First-principles data

Si(111), with one H on each top Si atom, reaction Si-H* + InMe3 → Si-InMe2* + CH4 (ligand exchange on a hydrogen-ended surface), 1.15 nm² cell by r2SCAN+rVV10 -> change in zero-point energy from the adsorbed initial state to the transition state -0.01 eV, zero-point vibrational energy (ZPVE) correction to the transition state energy with respect to the isolated reactants 0.00 eV, zero-point vibrational energy (ZPVE) correction to the adsorption energy prior to reaction 0.01 eV, change in zero-point energy from isolated reactants to isolated products 0.08 eV
solid Ni(C6H14PSe2)2 (C6H14PSe2 has SMILES CC(C)P(=[Se])([Se-])C(C)C), crystalline molecular solid, P21/c symmetry, primitive-cell Z = 2 by rev-vdW-DF2 (remark: this method missed its lab check on differences between like compounds) -> zero-point energy difference (gas − solid) -2.5 kJ mol⁻¹
pristine molybdenum (110) substrate, Cl atom (in ClMoO2; bonded to Mo) of reacted MoO2Cl2 (split into ClMo (on Mo), 2 × O (on Mo) and Cl (on Mo)), adsorption density 0.89 nm⁻² by RPBE ΔSCF on r2SCAN+rVV10 geometries (remark: not checked against measurements; other products may be lower; a charge-transfer final state, so the main line may lie higher) -> Cl 2p3/2 binding energy shift relative to Cl bonded to Mo in gas-phase MoO₂Cl₂ (work function of the adsorbate-free surface added) -4.13 eV
reaction Mo(N(CH3)2)3(NH)* → Mo(N(CH3)2)3* + NH* on Mo/N-terminated β-Mo2N(001) by harmonic transition-state theory on rev-vdW-DF2 (remark: this method missed its lab check on barriers) -> log10 of the rate constant of the forward reaction in s⁻¹ at 200 °C 1.1, log10 of the rate constant of the forward reaction in s⁻¹ at 300 °C 3.3, log10 of the rate constant of the forward reaction in s⁻¹ at 400 °C 4.8, base-10 logarithm of the per-site reverse rate constant in s⁻¹ at 300 °C and unit coverages 1.3